Computed values

When the (100) surface of Zn2GaNO2 in Cmc21 (9.6 Å film) is calculated with vdW-DF3-opt1, the electron affinity χ is 4.40 eV.

We ran r2SCAN on TiNi₂Cu in Pmmn and found that its average volume per atom is 11.8 A^3/atom.

We ran r2SCAN on the TiNbAl₆ (010) surface in C2/m (9.5 Å film) and found that its near-Fermi-level density of states (DOS, window half-width ≈ 0.2 eV) is 0.542 states/eV per atom.

We ran rVV10 on Se at the S position (Se_S) in LuSBr in Pmmn (1 in 8) and found that its computed maximum bandgap in the neighbourhood of the Fermi energy is 2.574 eV and its computed energy separation between the highest filled and lowest empty states is 2.574 eV.

When a neutral missing O atom (V_O) in Ba₂TiMoO₆ in I4/mmm (30-atom cell) is calculated with r2SCAN, the near-Fermi-level density of states (DOS, window half-width ≈ 0.4 eV) is 0.437 states/eV per atom.

We ran r2SCAN on a (100) surface slab of Hf₂IrSi₂ (about 8 Å thick (on the ordered crystal's own axes)) and found that its vacuum work function is 4.40 eV.

We ran HSE06 on CaNiSi₃ in I4mm and found that its computed band gap is 0.00 eV.

When calcium wolframate in P2/c is calculated with DD-r2SCANH, the computed maximum bandgap in the neighbourhood of the Fermi energy is 6.255 eV and the computed energy separation between the highest filled and lowest empty states is 6.255 eV.

We ran N12-SX on Al at the Ge position (Al_Ge) in InGeO₃ in P-31m (1 in 6) and found that its computed energy separation between the highest filled and lowest empty states is 1.348 eV, its net spin magnetization integrated over the cell is 1 μB and its max. atomic spin moment ms is 0.246 μB.

When Rb₂MnHgCl₆ in R-3 is calculated with PBEsol (remark: not the ground state; without LO-TO splitting), the highest-frequency Γ mode without LO–TO splitting is 262 cm-1.

When MoPt₂Se₄STe in P1 is calculated with CAM-B3LYP (remark: doubtful), the computed band gap is 2.65 eV.

When neutral antisite Ba on the Ta sublattice (Ba_Ta) in Ba₃ScTa₂O₉ in P-3m1 (30-atom cell, from the pure elements) is calculated with WC (remark: doubtful: it includes the strain energy of another functional's geometry), the energy of formation is 5.25 eV.